DFT results

With B2GP-PLYP-D3(BJ)//ωB97X-D3(BJ), we obtain for the gas-phase dissociative electron attachment e⁻ + ZnEt(NEt2) → ZnEt + NEt2⁻ (remark: not checked against measurements) a thermochemical threshold at 0 K of 2.37 eV.

Calculations on the gas-phase dissociative electron attachment e⁻ + ReOF → ReF + O⁻ with PBE0-D3(BJ)//ωB97X-D3(BJ) (remark: not checked against measurements; a ground state's spin is unsure) yield a thermochemical threshold at 0 K of 5.26 eV.